Formula; System; Functional; Remark; Enthalpy at 298 K relative to the separated reactants [kJ/mol]
the reactant complex of the gas-phase reaction CH3CH2OH + Si(NH2)4 → NH3 + Si(NH2)3(OCH2CH3); "singlet; second reactant: a molecular model of an amino group; surface modeled: silicon nitride"; ωB97M-V//ωB97X-D3(BJ); not checked against measurements; -28.1
the product complex of the gas-phase silylation Ir(CH2CHCH2)(CO)3 + SiH4 → Ir(SiH3)(CO)3 + CH3CHCH2; singlet; PW6B95-D3(BJ)//ωB97X-D3(BJ); not checked against measurements; -98.4
reactant complex (RC) of the protolysis CuI(g) + CH₃OH(g) → Cu(CH₃O)(g) + HI(g); calculated as a singlet; PBE0-D3(BJ)//ωB97X-D3(BJ); not checked against measurements; -103.6
the reactant complex of the gas-phase oxygen transfer Co(CO)3 + N2O → CoO(CO)3 + N2; doublet; PBE0-D3(BJ)//ωB97X-D3(BJ); "not checked against measurements; spin-contaminated"; -28.5
an intermediate of the gas-phase ligand exchange RhCl(CO)2 + SiH2Cl2 → RhH(CO)2 + SiHCl3; singlet, whose only reacting bonds are the old Rh-Cl and the new Rh-H; ωB97M-V//ωB97X-D3(BJ); not checked against measurements; -96.6
the reactant complex of the gas-phase reaction MoOCl4 + Si(NH2)(OSiH3)3 → MoO(NH2)Cl3 + SiCl(OSiH3)3; "singlet; second reactant: a molecular model of an amino group on oxide; surface modeled: silicon oxynitride"; r2SCAN-D4//ωB97X-D3(BJ); not checked against measurements; -73.7
intermediate complex on the reactant side of the transition state for the gas-phase insertion SiH(CH₃)₃ + SiH₂ → CH₃Si(CH₃)₂SiH₃; calculated as a singlet; r2SCAN-D4//ωB97X-D3(BJ); not checked against measurements; -88.2
intermediate complex on the reactant side of the transition state for the gas-phase insertion SiH₂Cl₂ + SiH₂ → SiH₃SiHCl₂; calculated as a singlet; r2SCAN-D4//ωB97X-D3(BJ); not checked against measurements; -46.8